Simulation summary

Calculations on the (101̄1) face of thorium disilicide in P6/mmm, no. 191 with r2SCAN+rVV10 yield an E_vac − E_F of 3.9 eV.
With r²SCAN, we obtain for the (102) face of Mn₃FeCo₄ in P4/mmm, no. 123 an E_vac − E_F of 4.1 eV.